With r2SCAN+rVV10, we obtain for TiICl2 (#12) a density of 3.63 g/cm³, an energy above competing phases of 3 meV/atom and a cohesive energy of 3.89 eV/atom.
Calculations on WK2O4 (#12) with GGA-PBE yield a density of 4.00 g/cm³, an energy above competing phases of -130 meV/atom and a cohesive energy of 5.46 eV/atom. Experiment gives it a density of 4.208 g/cm³ (monoclinic).